DFT results

LAK on r2SCAN geometries run on amorphous oxide with a metal composition of In:Ga:Zn = 1:1:4, O atom (neighbours Zn at 1.93 Å (which has 4 O), Zn at 1.96 Å (4 O), Zn at 1.98 Å (3 O), Zn at 2.01 Å (4 O); 2.6 Å from the defect) at an O vacancy holding one H (charge +1; as H on metal; the missing O was bonded to 1 In and 3 Zn; nearest metals Zn at 1.7 Å, Zn at 1.9 Å, In at 2.2 Å, Zn at 2.5 Å and Ga at 3.6 Å) (remark: such values missed their lab check; a learned potential made the glass) finished: quadrupole coupling C_Q of ¹⁷O = 1.61 MHz, field-gradient asymmetry η = 0.23
r2SCAN run on amorphous In-Ga-Zn oxide (In:Ga:Zn = 2:1:1), O atom (bonded to 2 In, 1 Ga and 1 Zn; 3.57 Å from the defect) at an O vacancy holding two H (charge 0; as two H on metals; the missing O was bonded to 1 In, 1 Ga and 2 Zn; nearest metals In at 1.9 Å, Ga at 2.0 Å, Zn at 2.1 Å, Zn at 2.2 Å and Zn at 3.6 Å) (remark: such values missed their lab check; a learned potential made the glass; the sign means little, as η is near 1) finished: quadrupole coupling C_Q of ¹⁷O = 0.44 MHz, field-gradient asymmetry η = 0.96